Calculated properties

Task: estimate the r²SCAN result for a free-standing (010) nanofilm (thickness 0.62 nm) of titanium disilicide (TiSi2) (space group Fddd) (with a the shortest axis and c the longest, 9 atomic layers, both faces Si-terminated and cut 0.72 Å above the next Ti layer, with 4.9 H atoms/nm² adsorbed in an ordered layer on the top face).
Answer: z(H) − z(highest film atom) 0.69 Å, minimum distance between adsorbed H and its nearest Si neighbor 1.62 Å and minimum distance between adsorbed H and its nearest Ti neighbor 1.92 Å